Simulation summary

DFT-LDA gives rock-salt GaN doped with 50 at.% Sc (cation basis) (zero stress, one Ga24Sc24N48 special quasirandom structure (SQS)) (remark: the same calculation in r2SCAN+rVV10 missed its lab check) a ΔE relative to wurtzite of 99.2 meV per formula unit. GGA-PBEsol gives zb-Al0.67Sc0.33N:Mg,Ti with Mg on 2.08% and Ti on 2.08% of cation sites (zero stress, one Al30Sc16TiMgN48 special quasirandom structure (SQS)) (remark: not checked against measurements) a ΔE relative to wurtzite of 108.0 meV per formula unit. GGA-PBEsol predicts that zb-AlN:Zn,Ti with Zn on 8.33% and Ti on 8.33% of cation sites (zero stress, one Al40Zn4Ti4N48 special quasirandom structure (SQS)) (remark: not checked against measurements) has a ΔE relative to wurtzite of 24.8 meV per formula unit. DFT-LDA predicts that zinc blende GaN with Li on 4.17% of the cation sites and Zr on 8.33% of the cation sites (stress-free, one quasi-random Ga42Zr4Li2N48 cell) (remark: not checked against measurements) has a ΔE relative to wurtzite of 46.2 meV per formula unit. HSE06 on r²SCAN+rVV10 geometries predicts that layered hexagonal GaN alloyed with B (12.5% of the cation sublattice), flat layers imposed (zero stress, one Ga42B6N48 special quasirandom structure (SQS)) (remark: not checked against measurements) has a ΔE relative to wurtzite of 405.0 meV per formula unit. r2SCAN meta-GGA gives layered hexagonal phase of GaN containing calcium at 4.17% and niobium at 2.08% of the cation sites, constrained to stay flat (zero stress, one Ga45Ca2NbN48 special quasirandom structure (SQS)) (remark: not checked against measurements) a ΔE relative to wurtzite of 431.2 meV per formula unit. GGA-PBEsol gives indium-doped zinc blende ZnO, 4.17% of cation sites, with vacancy compensation on 2.08% of cation sites (zero stress, one Zn45In2O48 special quasirandom structure (SQS)) (remark: not checked against measurements) a ΔE relative to wurtzite of 15.3 meV per formula unit. r²SCAN+rVV10 predicts that zinc blende GaN with Y on 41.7% of the cation sites (stress-free, one quasi-random Ga28Y20N48 cell) (remark: not checked against measurements) has a ΔE relative to wurtzite of 82.3 meV per formula unit.